DFT results

Calculations on LiMgPtSn (space group F4̄3m) with DFT (r2SCAN) yield an electronic density of states near the Fermi level (within about 0.2 eV) of 0.258 states/eV per atom and an average electron speed at the Fermi level of 10.10 10⁵ m/s.